1. SnC in P3m1: r²SCAN+rVV10 ΔE relative to P63mc 0.20 meV atom⁻¹
2. CdInO4Sc in R3m, #160: SevenNet-l3i5 (machine-learned potential) atomic volume 14 Å³ per atom